We ran DD-PBE0 on HSE06 geometries on palladium on the silicon site in 4H-silicon carbide (4H polytype, charge +1, spin 1/2, on the hexagonal site of Si, about C3v symmetry, nucleus: Pd with 4 C at 2.02 to 2.09 Å, part of the defect, 2.09 Å from the atom with the most spin) and found that its atomic spin population (Voronoi partitioning) is 0.258 electrons.
We ran HSE06 on Ca on Hf's site next to Nb on Hf's site in monoclinic HfO2 in P21/c (charge -2, spin 1/2, about C1 symmetry, nucleus: Nb with 7 O at 1.95 to 2.27 Å, part of the defect and with the most spin) and found that its atomic spin population (Voronoi partitioning) is 0.759 electrons, its N_s↑ − N_s↓ in the atom's PAW sphere is 0.005 electrons, its net p-electron spin within the atom's projector augmented-wave sphere is 0.006 electrons and its integrated d spin density inside the atomic PAW sphere is 0.741 electrons.
When a complex of a substitutional zinc atom and a substitutional platinum atom in silicon (charge -1, spin 1/2, about Cs symmetry, nucleus: Si with 1 Pt at 2.32 Å and 3 Si at 2.35 to 2.39 Å, 2.32 Å from the atom with the most spin, mean of 2 alike) is calculated with r2SCAN on HSE06 geometries (remark: sensitive to the k-mesh), the atomic spin population (Voronoi partitioning) is 0.057 electrons.
We ran PBEsol on HSE06 geometries on a complex of niobium on the zirconium site and fluorine on the oxygen site in baddeleyite (zirconia) (charge 0, spin 1, on the O site with 3 Zr at a mean 2.09 Å, about C1 symmetry, nucleus: F with 2 Zr at 2.15 to 2.26 Å and 1 Nb at 2.22 Å, part of the defect, 2.22 Å from the atom with the most spin) and found that its atomic spin population (Voronoi partitioning) is 0.057 electrons.